First-principles data

free-standing ZrO2 slab (parent phase: polar orthorhombic Pca21, orientation: (101), cation layers: 8), polarization along c, per 37 Å² cell: 1 H2O on each side, 1 H⁺ removed from the positive side and added to the negative side
functional: one-shot HSE06 on r2SCAN+rVV10 orbitals and geometries
remark: this method missed its lab check; sensitive to the arrangement of H; the k-mesh can miss a band edge
ionisation energy I from bulk E_v at the surface with positive bound charge: 6.98 eV
ionisation energy from the bulk band edge (polarisation's negative face): 7.41 eV

a free-standing (011) film of 6 cation layers cut from polar orthorhombic (Pca21) Hf0.5Zr0.5O2, polar axis c, Hf and Zr in alternate planes, 1×2 cell, with 1 × (O²⁻ added on the positive face and O²⁻ taken off on the negative face) per 75 Å² cell
functional: HSE06 on r2SCAN+rVV10 geometries
remark: this method missed its lab check; the k-mesh can miss a band edge
ionisation energy I from bulk E_v at the surface with positive bound charge: 7.11 eV
ionisation energy from the bulk band edge (polarisation's negative face): 6.79 eV

Pbcn HfO2 (100) slab in vacuum (6 cation layers), indices for (a, b, c) = (4.9, 5.7, 5.2) Å, 2 H2O(ads) per 30 Å² on each side
functional: one-shot HSE06 on r2SCAN+rVV10 orbitals and geometries
remark: this method missed its lab check; sensitive to the arrangement of H; the k-mesh can miss a band edge
ionisation energy I from bulk E_v (mean of top and bottom faces): 8.30 eV